DFT results

Formula & System & Functional & Remark & Gallium-71 quadrupolar coupling C_Q [MHz] & Quadrupolar asymmetry \\
\hline
amorphous InGaZnO4 & Ga atom (bonded to 5 O; to 4 O without the defect; 2.40 Å from the defect) at interstitial H (charge +1; as a hydroxyl; nearest metals Ga at 2.4 Å, Ga at 2.7 Å, Zn at 2.7 Å, Ga at 2.8 Å and Ga at 3.2 Å) & r2SCAN & such values missed their lab check; a learned potential made the glass; includes a lasting rearrangement of the glass & -9.0 & 0.64 \\